compound, space group, functional, remark, "energy of mixing ΔE_mix (reference states: Cd2Sn2As3Sb and Cd2Sn2P3Sb, both in space group C2) [meV atom⁻¹]"
Cd2Sn2AsP2Sb, No. 5, HSE12, doubtful: it includes the strain energy of another functional's geometry, 5.915